crystal & case & theory & remark & result \\
\hline
a free-standing (001) film of 2 cation layers cut from tetragonal (P42/nmc) ZrO2 & indexed on a 3.6 × 3.6 × 5.2 Å cell, with 2 H2O taken up on each face per 26 Å² cell & r2SCAN on r2SCAN+rVV10 geometries & not checked against measurements; it may have no barrier to the lower form; sensitive to the arrangement of H; only metastable & magnitude of the vacuum potential step across the slab 0.62 eV \\
a free-standing (100) film of 8 cation layers cut from rock salt (Fm-3m) GaN & 2×2 cell, with 3 H2O taken up on each face per 36 Å² cell & r2SCAN+rVV10 & not checked against measurements; it may have no barrier to the lower form; sensitive to the arrangement of H; only metastable & magnitude of the vacuum potential step across the slab 0.01 eV; ionization energy shift with respect to the bare film (referenced to the bulk band edge, average of both faces) -0.07 eV \\
slab model of the tetragonal Hf0.5Zr0.5O2 (100) surface (P42/nmc, free-standing, 3 cation layers) & indexed on a 3.6 × 3.6 × 5.2 Å cell, Hf and Zr in alternate planes, bare & PBEsol on r2SCAN+rVV10 geometries & not checked against measurements; the film left that phase as it relaxed, and what it became depends on the search & magnitude of the vacuum potential step across the slab 0.41 eV \\
slab model of the tetragonal HfO2 (100) surface (P42/nmc, free-standing, 3 cation layers) & indexed on a 3.6 × 3.6 × 5.2 Å cell, bare & r2SCAN+rVV10 & not checked against measurements; the film left that phase as it relaxed, and what it became depends on the search & magnitude of the vacuum potential step across the slab 0.51 eV \\